Within DFT (r2SCAN), La6NiPt2 [P21/c] is found to have a saturation magnetic polarisation Js of 0.027 T and a P(EF) of -6 %.
Within DFT (r2SCAN), CoNi2Rh [Pmm2, orthorhombic] is found to have a saturation magnetic polarisation Js of 1.10 T and a P(EF) of -65 %.
Within DFT (r2SCAN), F8NpRb3 [I4/mmm, tetragonal] is found to have a saturation magnetic polarisation Js of 0.10 T.
BiHfIrO6 [P-31c] was studied in DFT (r2SCAN), where its saturation magnetic polarisation Js equals 0.19 T and its P(EF) equals -99 %.
Within DFT (r2SCAN), Ag6SiF12 [R-3] is found to have a saturation magnetic polarisation Js of 0.085 T and a P(EF) of -100 %.
Within DFT (r2SCAN), BCo14Y2 [P42/mnm, tetragonal] is found to have a saturation magnetic polarisation Js of 1.19 T and a P(EF) of -58 %. In the lab, it shows a saturation magnetisation of 1 T (293 K).
LaEuBr4 [C2/c] was studied in r²SCAN+rVV10, where its saturation magnetic polarisation Js equals 0.44 T and its P(EF) equals 3 %.
Within DFT (r2SCAN), K2Li2S4U [C2/m, monoclinic] is found to have a saturation magnetic polarisation Js of 0.11 T.